Computed values

## Na4Mn2O5 (Fddd)
r2SCAN+U results
rms vibrational amplitude of sodium along a single axis at T = 298 K: 0.095 Å
rms vibrational amplitude of manganese along a single axis at T = 298 K: 0.065 Å
rms vibrational amplitude of oxygen along a single axis at T = 298 K: 0.081 Å

## Cs3PO4 (Pnma)
r²SCAN results
rms vibrational amplitude of cesium along a single axis at T = 298 K: 0.146 Å
rms vibrational amplitude of phosphorus along a single axis at T = 298 K: 0.111 Å
rms vibrational amplitude of oxygen along a single axis at T = 298 K: 0.157 Å

## Zn2SiO4-III (Pnma)
r²SCAN results
rms vibrational amplitude of zinc along a single axis at T = 298 K: 0.086 Å
rms vibrational amplitude of silicon along a single axis at T = 298 K: 0.073 Å
rms vibrational amplitude of oxygen along a single axis at T = 298 K: 0.091 Å

## CaTe2O5 (P21/c)
r²SCAN results
rms vibrational amplitude of calcium along a single axis at T = 298 K: 0.109 Å
rms vibrational amplitude of tellurium along a single axis at T = 298 K: 0.102 Å
rms vibrational amplitude of oxygen along a single axis at T = 298 K: 0.125 Å

## PbFCl-type BaHBr
r2SCAN+rVV10 results
rms vibrational amplitude of barium along a single axis at T = 298 K: 0.106 Å
rms vibrational amplitude of hydrogen along a single axis at T = 298 K: 0.168 Å
rms vibrational amplitude of bromine along a single axis at T = 298 K: 0.123 Å

## HoMn6Sn6 (P6/mmm)
r²SCAN results
rms vibrational amplitude of holmium along a single axis at T = 298 K: 0.093 Å
rms vibrational amplitude of manganese along a single axis at T = 298 K: 0.085 Å
rms vibrational amplitude of tin along a single axis at T = 298 K: 0.087 Å

## LaCrAsO (P4/nmm)
r²SCAN results
rms vibrational amplitude of lanthanum along a single axis at T = 298 K: 0.074 Å
rms vibrational amplitude of chromium along a single axis at T = 298 K: 0.097 Å
rms vibrational amplitude of arsenic along a single axis at T = 298 K: 0.095 Å
rms vibrational amplitude of oxygen along a single axis at T = 298 K: 0.084 Å

## ZnGaAlTe4 (I-4)
r2SCAN+rVV10 results
rms vibrational amplitude of zinc along a single axis at T = 298 K: 0.123 Å
rms vibrational amplitude of gallium along a single axis at T = 298 K: 0.110 Å
rms vibrational amplitude of aluminum along a single axis at T = 298 K: 0.112 Å
rms vibrational amplitude of tellurium along a single axis at T = 298 K: 0.108 Å

## NaLi2Sb (Fm-3m)
r²SCAN results
rms vibrational amplitude of sodium along a single axis at T = 298 K: 0.152 Å
rms vibrational amplitude of lithium along a single axis at T = 298 K: 0.145 Å
rms vibrational amplitude of antimony along a single axis at T = 298 K: 0.099 Å

## Y2NiPdO6 (P21/c)
r2SCAN+U results
rms vibrational amplitude of yttrium along a single axis at T = 298 K: 0.068 Å
rms vibrational amplitude of nickel along a single axis at T = 298 K: 0.064 Å
rms vibrational amplitude of palladium along a single axis at T = 298 K: 0.052 Å
rms vibrational amplitude of oxygen along a single axis at T = 298 K: 0.077 Å

## Er3NiGaS7 (P63)
r²SCAN results
rms vibrational amplitude of erbium along a single axis at T = 298 K: 0.089 Å
rms vibrational amplitude of nickel along a single axis at T = 298 K: 0.090 Å
rms vibrational amplitude of gallium along a single axis at T = 298 K: 0.086 Å
rms vibrational amplitude of sulfur along a single axis at T = 298 K: 0.087 Å

## La2Mn2O3Se2 (I4/mmm)
r²SCAN results
rms vibrational amplitude of lanthanum along a single axis at T = 298 K: 0.079 Å
rms vibrational amplitude of manganese along a single axis at T = 298 K: 0.117 Å
rms vibrational amplitude of oxygen along a single axis at T = 298 K: 0.104 Å
rms vibrational amplitude of selenium along a single axis at T = 298 K: 0.095 Å

## PdSnSe3 (C2/m)
r2SCAN+rVV10 results
rms vibrational amplitude of palladium along a single axis at T = 298 K: 0.113 Å
rms vibrational amplitude of tin along a single axis at T = 298 K: 0.125 Å
rms vibrational amplitude of selenium along a single axis at T = 298 K: 0.127 Å

## K4CdBr6 (R-3c)
r2SCAN+rVV10 results
rms vibrational amplitude of potassium along a single axis at T = 298 K: 0.173 Å
rms vibrational amplitude of cadmium along a single axis at T = 298 K: 0.132 Å
rms vibrational amplitude of bromine along a single axis at T = 298 K: 0.154 Å

## olivine-type Ca2SiS4
r²SCAN results
rms vibrational amplitude of calcium along a single axis at T = 298 K: 0.114 Å
rms vibrational amplitude of silicon along a single axis at T = 298 K: 0.094 Å
rms vibrational amplitude of sulfur along a single axis at T = 298 K: 0.109 Å

## Ca3Ir4Si4 (I-43m)
r²SCAN results
rms vibrational amplitude of calcium along a single axis at T = 298 K: 0.124 Å
rms vibrational amplitude of iridium along a single axis at T = 298 K: 0.064 Å
rms vibrational amplitude of silicon along a single axis at T = 298 K: 0.075 Å